{"formula": "Sn2Ge2SeS3", "case": "isolated sheet", "xc": "r2SCAN+rVV10", "remark": "doubtful", "valence band maximum below the vacuum level [eV]": 4.9}
{"formula": "LaFe2Si2", "sg": "I4/mmm", "xc": "LDA", "V/N [Å^3/atom]": 16}
{"formula": "rammelsbergite (nickel diarsenide)", "sg": "#58", "case": "(100)-oriented surface, film thickness 7.0 Å", "xc": "PBEsol", "remark": "doubtful", "mean density of states in a window of roughly ±0.2 eV centred on EF [states/eV per atom]": 0.515}
{"formula": "zinc blende silicon carbide", "case": "(110)-oriented surface, slab thickness 12.3 Å, H-passivated", "xc": "PBEsol", "valence band maximum below the vacuum level [eV]": 5.0}
{"formula": "magnesium gallate", "sg": "#141", "case": "substitutional indium impurity at the gallium site (In_Ga), substituted fraction x = 1/8", "xc": "HSE06@PBE", "remark": "doubtful: differences from other cells or methods may come from unequal k-meshes, smearings or other settings", "computed largest gap near EF [eV]": 4.224, "computed gap between the highest occupied and lowest unoccupied levels [eV]": 4.224}
{"formula": "Ga2AlSb3", "sg": "P1", "xc": "PBE", "computed gap between the highest occupied and lowest unoccupied levels [eV]": 0.042}
{"formula": "zinc germanium nitride", "sg": "#160", "case": "(11-20)-oriented surface, film thickness 6.4 Å", "xc": "LDA", "CBM depth below vacuum [eV]": 5.1}
{"formula": "Cu2ClBr", "sg": "#26", "case": "(010)-oriented surface, film thickness 13.2 Å", "xc": "SevenNet-0 (machine-learned potential)", "surface formation energy [J/m2]": 0.0}
{"formula": "TaNbAsP", "sg": "#44", "case": "substitutional antimony impurity at the arsenic site (Sb_As), substituted fraction x = 1/9", "xc": "PBE", "unit-cell edge length a [Å]": 3.385, "b [Å]": 3.453, "lattice parameter c [Å]": 11.62, "avg. dopant–NN distance (6 neighbors) [Å]": 2.709, "atomic volume change ΔΩ/Ω0 [%]": 1.207}
{"formula": "Ta2Nb2CN2", "sg": "#22", "xc": "PBEsol", "unit-cell edge length a [Å]": 6.191, "b [Å]": 6.204, "lattice parameter c [Å]": 8.624, "ρ_calc [g/cm³]": 11.79, "average nearest-neighbor distance [Å]": 2.166, "average distance from C to its 6 nearest neighbors [Å]": 2.177}
{"formula": "δ-MgB2H8", "xc": "r2SCAN", "V/N [Å^3/atom]": 8}
{"formula": "NbRu3Al2", "sg": "#65", "xc": "PET-OMat-S (machine-learned potential)", "V/N [Å^3/atom]": 14}